Calculated properties

| crystal | symmetry | system | functional | remark | result |
|---|---|---|---|---|---|
| AlN | P6$_{3}$mc | Al primary knock-on atom (PKA), wurtzite structure, bonded to 4 N, 192-atom cell at 0 K, kicked along [-0.52 1 -0.48 0.13], 41° from pointing at a bonded neighbour, on a line that passes 0.4 Å from the Al atom 3.1 Å ahead | r²SCAN molecular dynamics | - | farthest excursion of the struck atom (after a recoil of 35.7 eV) 2.64 Å; farthest excursion of the struck atom (after a recoil of 42.8 eV) 2.80 Å; farthest excursion of the struck atom (after a recoil of 51.4 eV) 3.01 Å; farthest excursion of the struck atom (after a recoil of 56.3 eV) 3.14 Å; farthest excursion of the struck atom (after a recoil of 61.6 eV) 4.51 Å |
| Ta diffusion along the Σ11 (113)[1-10] symmetric tilt grain boundary in fcc Ir | - | - | DFT-r2SCAN | this method missed its lab check | activation energy including any defect formation (along [1-10]) 2.73 eV; activation energy including any defect formation (along [33-2]) 3.93 eV; activation energy in the easiest direction minus the bulk's -1.65 eV; activation energy in the easiest direction minus the bulk's, plus the segregation energy -1.72 eV |
| (0001)-oriented beta-Si$_{3}$N$_{4}$ with surface concentrations of 6.0 NH$_{2}$/nm2 and 6.0 NH/nm2 | - | reaction N-H* + AlMe2Cl → N-AlMe2* + HCl (first ligand exchange), 1.50 nm² cell | HSE06-D3(BJ)//r²SCAN+rVV10 with a ωB97M-V cluster correction | r2SCAN+rVV10 missed its lab check on barriers; the saddle may be that of another motion | activation barrier (from the adsorbed state) 1.83 eV; transition-state energy (relative to the separated reactants) -0.03 eV; reverse barrier (from an intermediate) 0.26 eV; overall barrier (largest rise from any state to a later one, desorption included) 2.05 eV |
| substitutional C on an Si site at the coincidence interface between tetragonal WSi$_{2}$(110) and Si-terminated cubic 3C-SiC(111) | - | one solute atom per 0.71 nm², matched at 4:9 surface cells, rotated by 0.2°, SiC strained by -1.7% and -2.5% | RPBE | the same calculation in r2SCAN missed its lab check; an idealized interface, with no sites tried inside the SiC; a lower, rearranged form isn't counted; includes a transfer of charge that parted faces wouldn't have | Rice-Wang change in the work of separation per solute atom (negative if embrittling) (solute on the SiC fracture surface) -0.87 eV |
| initial complex formed between W(NH$_{2}$)F$_{5}$ and NH$_{3}$ in the gas phase before protolytic cleavage to W(NH$_{2}$)$_{2}$F$_{4}$ and HF | - | singlet | PW6B95-D3(BJ)//ωB97X-D3(BJ) | not checked against measurements | enthalpy at 298 K relative to the separated reactants -62.6 kJ/mol |
| shorted capacitor of tetragonal (P4mm) BaTiO3 (001) on SrO-ended SrRuO3(001) and under TiN(001) | - | 17 cation planes thick, ending in TiO2, cubic perovskite SrRuO3 and rock-salt TiN strained to fit the film, abrupt single-domain model, polarized away from the top interface, reached by spontaneous reversal from the opposite polarity, at the interface that the polarization points toward | r²SCAN+rVV10 | not checked against measurements; the top electrode is strained by up to 6.1% | distance from the film's outermost cations to the electrode's first plane 1.87 Å; buckling of the electrode's first plane 0.13 Å; Bader charge of the nearer half of the electrode 0.17 e/nm²; mean Bader charge of the film's outermost O -1.32 e; greatest height of the film's O beyond its outermost cations -0.11 Å |
| TiSi2 | Cmcm | free-standing 1.04 nm diameter [100] nanowire, 21 atoms per repeat, as Ti7Si14 | PBEsol on rescaled r²SCAN geometries | - | density of states at the Fermi level 0.437 states/(eV atom) |
| SiH$_{3}$SiHSiH$_{3}$ adsorbed on Si-terminated CoSi$_{2}$(111) precovered with 4.0 (Cp) per nm² | - | 1.49 nm² cell | rev-vdW-DF2 | a bond is so stretched that an adsorbate may be little more than its pieces; the layer rearranges into a higher form than its reference, and a lower one may exist; the layer has a lower arrangement that the search missed | net Bader charge on the adsorbate -0.05 e; work function change on adsorption 0.13 eV; highest harmonic wavenumber of the adsorbate 2231 cm-1 |
| amorphous In-Ga-Zn-O (In:Ga:Zn = 5:1:6) | - | H atom (of a hydroxyl; nearest O at 0.971 and 2.13 Å; its O has Zn at 2.06 Å (which has 4 O), Zn at 2.31 Å (5 O), In at 2.42 Å (6 O)) at an O vacancy holding two H (charge +2; as one H on metal and a hydroxyl; the missing O was bonded to 4 Zn; nearest metals Zn at 1.9 Å, Zn at 1.9 Å, Zn at 2.0 Å, Zn at 2.0 Å and Ga at 3.6 Å) | DFT-r2SCAN | such values missed their lab check, which had only other elements; a learned potential made the glass | quadrupole coupling C_Q of ²H 0.283 MHz; field-gradient asymmetry η 0.03 |
| Si in the Cu (fcc) Σ27 (115)[1$\bar{1}$0] symmetric tilt grain boundary | - | substituting for Cu, 3.01 solute atoms per nm² | DFT-r2SCAN | may depend on the cell's size | shortest Si-Cu distance 2.37 Å; shortest Si-Si distance 2.53 Å; Bader charge of the Si solute 0.12 e; expansion normal to the boundary, relative to the clean one 0.02 Å |
| 4H-CSi | - | Be$_\text{Si}$, 4H polytype, charge -1, spin 1/2, on the hexagonal site of Si, about Cs symmetry, nucleus: C with 4 Si at 1.89 to 1.90 Å, 2.95 Å from the atom with the most spin, mean of 2 alike | PBEsol on HSE06 geometries | - | isotropic ¹³C hyperfine coupling a 8.89 MHz; axial ¹³C hyperfine coupling b (A∥ = a + 2b) 5.72 MHz; net spin on the atom (in its Voronoi cell) 0.052 electrons |
| migration of interstitial B along the Σ3 (111) symmetric tilt grain boundary about [1$\bar{1}$0] in CsCl-structured RhAl | - | - | RPBE | not checked against measurements | segregation energy from the same defect in bulk RhAl (negative if bound) -2.89 eV |
| non-crystalline Al$_{2}$O$_{3}$ layer over a non-crystalline InGaZnO$_{4}$ underlayer | - | O atom (bonded to 1 H at 0.98 Å, 1 Zn at 1.96 Å and 1 Ga at 1.99 Å; bonded to the added H; 1.7 Å into the amorphous InGaZnO4 from the interface) at Cu on Ga's site with added H (charge 0; spin moment 1 μB; 1.5 Å into the amorphous InGaZnO4 from the interface) in a stack | DFT-HSE06 | one small model of the interface; includes a wider rearrangement of the stack | intrinsic-atomic-orbital (IAO) charge of O (ground state) -0.86 e |
| Ge-substituted GaP (F-43m, 1.56% Ge occupancy on the Ga site, 3.9×10²⁰ cm⁻³) | - | periodic array of neutral dopants, at the undoped r2SCAN lattice, no spin-orbit coupling | TASK on r²SCAN geometries | not checked against measurements; its carriers are neither clearly free nor bound | theoretical mean energy of the minority-spin impurity band in the gap (above the valence band edge) 2.29 eV; theoretical bottom of the minority-spin impurity band in the gap (above the valence band edge) 2.02 eV; theoretical top of the minority-spin impurity band in the gap (above the valence band edge) 2.38 eV; filling of the minority-spin impurity band in the gap 44 %; share on Ge of the minority-spin impurity band in the gap 23 %; share on Ge's neighbors of the minority-spin impurity band in the gap 33 % |
| gaseous Ti(tBu)(OMe)3 | - | name: (tert-butyl)trimethoxotitanium | binary-encounter-Bethe (BEB) theory on G0W0 levels//ωB97X-D3(BJ) | not checked against measurements | total electron-impact ionization cross section at 70 eV 31.1 Å²; total electron-impact ionization cross section at 100 eV 30.6 Å²; total electron-impact ionization cross section at 200 eV 24.7 Å²; total electron-impact ionization cross section at 500 eV 14.7 Å²; total electron-impact ionization cross section at 1000 eV 8.94 Å² |
| Al$_{3}$Pt$_{2}$ | P$\bar{3}$m1 | freestanding NW (wire axis ∥ [0001], D = 0.81 nm), 17 atoms per repeat, as Al10Pt7 | PBEsol on rescaled r²SCAN geometries | not checked against measurements | excess energy over the bulk crystal (0 K, surplus atoms referred to Pt metal) 0.843 eV/atom; excess energy per nominal surface area (0 K, surplus atoms referred to Pt metal) 1.73 J/m² |
| CHf | Fm$\bar{3}$m | vacancy-mediated migration of Nb, on Hf's site, paired with a vacancy of Hf, rich limits set by the pure elements or spontaneous vacancies, ignoring other compounds | RPBE on r²SCAN geometries | the same calculation in r2SCAN missed its lab check; diffusion in real samples may be far faster | activation energy of diffusion with equilibrium vacancies (Hf-rich) 12.98 eV; activation energy of diffusion with equilibrium vacancies (C-rich) 11.86 eV |
| Ga-Zn-O in the amorphous phase (Ga:Zn at. ratio 1:2) | - | Ga atom (bonded to 4 O; 3.88 Å from the defect) at interstitial H (charge -1; as a hydroxyl; nearest metals Ga at 2.3 Å, Ga at 2.5 Å, Ga at 2.5 Å, Zn at 3.0 Å and Zn at 3.5 Å) | LAK on r²SCAN geometries | such values missed their lab check; a learned potential made the glass; metals trap two of the electrons, and in HSE06 such forms are almost never as stable as charge +1 | quadrupole coupling C_Q of ⁷¹Ga 14.9 MHz |
| the intermediate in the aqueous cleavage of the Si-Br bond of Si(SiH3)3-Br (a cluster model of silicon after a halogen's etch) by acid hydrolysis with H3O⁺ | - | 2 further explicit waters, etchant at 1 mol/L, associative path; at this point: adduct | ωB97M-V/SMD//B3LYP-D4 | - | Si-Br Wiberg bond order (bond to the leaving group) 0.52; intrinsic atomic orbital charge on the central Si 0.21 e; intrinsic atomic orbital charge on the leaving Br -0.47 e; Si-O Wiberg bond order (new bond) 0.24 |
| bare Ni(111) | - | ordered monolayer of the amine C4H11N (R-NH2 → RNH2*, R = butyl), 5.5 molecules per nm², 2 per cell | optB88-vdW on rev-vdW-DF2 geometries | not checked against measurements; uncertain by about 0.2 μB | change in the ferromagnetic slab's spin moment on coating -0.2 μB per molecule |
| bare hexagonal La$_{2}$O$_{3}$(0001) surface | - | surface O atom (bonded to 4 La; 0.9 Å below the adsorbate-free surface's top heavy atom) beside reacted HBr (split into Br (on La) and H (on O)), coverage 0.83 per nm² | r²SCAN on r²SCAN+rVV10 geometries | other products may be lower; a little less sure, as it converged slowly | Bader charge of O (with the core hole, counting its charge) -0.85 e |
| polar orthorhombic (Pca21) HfO$_{2}$ with Gd on 6.25% of the cation sites and compensating vacancies on 1.56% of the O sites | - | (111) film at +3% biaxial strain, one quasi-random Hf30Gd2O63 cell, uniform polarization reversal with oxygen crossing the cation planes, through Pbcm | HSE06 on r²SCAN+rVV10 geometries | not checked against measurements | switching barrier 207.2 meV per formula unit |
| amorphous In-Ga-Zn oxide (In:Ga:Zn = 1:4:1) | - | O atom (bonded to 3 Ga; 3.24 Å from the defect) at interstitial H (charge +1; as a hydroxyl; nearest metals Ga at 2.4 Å, Zn at 2.5 Å, Ga at 3.1 Å, Ga at 3.2 Å and Ga at 3.3 Å) | LAK on r²SCAN geometries | such values missed their lab check; a learned potential made the glass; includes a lasting rearrangement of the glass | quadrupole coupling C_Q of ¹⁷O 5.99 MHz |
| Hf$_{0.5}$Zr$_{0.5}$O$_{2}$:(Y,Ta) in the polar Pca2₁ phase, on 6.25% and 6.25% of cation sites respectively | - | clamped to the polar phase's (001) plane at -2% biaxial strain, in its own lowest orientation, one quasi-random Hf14Zr14Y2Ta2O64 cell | HSE06 on r²SCAN+rVV10 geometries | not checked against measurements | theoretical band gap (counting any defect levels) 5.32 eV |